Simulation summary

1. HgSnBiP [#24], on the lattice of HgSnBiAs: DFT-r2SCAN lowest ω_opt(Γ) (< 0 if imaginary) 14.31 cm-1
2. Sc2AlN3 [#12]: DFT-r2SCAN lowest ω_opt(Γ) (< 0 if imaginary) 89.19 cm-1
3. Ga2AlB3N2P4 [#8]: DFT-PBEsol lowest ω_opt(Γ) (< 0 if imaginary) 77.25 cm-1
4. SrZn2GaSi [#107]: DFT-PBEsol lowest ω_opt(Γ) (< 0 if imaginary) 80.66 cm-1, e-ph resistivity at room temperature (I ∥ ab) 12.23 μΩ cm, phonon contribution to the c-axis resistivity at room temperature 24.96 μΩ cm, λ 0.306, electron mean free path at room temperature 13.67 nm